First-principles data

BaRh<sub>2</sub>Ga<sub>3</sub> [Cmcm, no. 63]
functional: r2SCAN meta-GGA
density of states at the Fermi level: 0.39 per eV per atom

MgPdAuGa [F-43m]
functional: r2SCAN meta-GGA
density of states at the Fermi level: 0.29 per eV per atom

W<sub>3</sub>Al [Cmcm, no. 63]
functional: r2SCAN meta-GGA
density of states at the Fermi level: 0.25 per eV per atom

Ca<sub>2</sub>BiSb [R3m, no. 160]
functional: r2SCAN+rVV10
density of states at the Fermi level: 0.090 per eV per atom

La<sub>2</sub>PdCu [P2<sub>1</sub>/m, no. 11]
functional: r2SCAN meta-GGA
density of states at the Fermi level: 0.94 per eV per atom

Nb<sub>2</sub>Ru<sub>3</sub>Pd<sub>3</sub> [Pmmm, no. 47]
functional: r2SCAN meta-GGA
density of states at the Fermi level: 0.67 per eV per atom

Mg<sub>8</sub>Pd<sub>2</sub>Si [C2/m, no. 12]
functional: r2SCAN meta-GGA
density of states at the Fermi level: 0.32 per eV per atom

Sc<sub>2</sub>ZrRh<sub>3</sub> [P4/mmm, no. 123]
functional: r2SCAN meta-GGA
density of states at the Fermi level: 0.64 per eV per atom